r²SCAN+rVV10 predicts that Niᵢ in tellurium-I has a shortest Ni–Te separation, defect charge +1 of 2.53 Å.